Computed values

interfacial Ge in the Ir(111)/Ti-TiN(111) coincidence interface (Ti-terminated TiN) (areal solute density 1/1.02 nm⁻², commensurate 16:13 surface cells, θ = 13.9°, ε(TiN) = 0.8%, 0.8%) was studied in DFT (r2SCAN) (remark: not checked against measurements; an idealized interface, with no sites tried inside the TiN; the conductor would break within itself first), where its surface segregation energy E_seg^surf relative to substitution in bulk Ir, solute on the Ir fracture surface (negative if bound) equals -1.84 eV.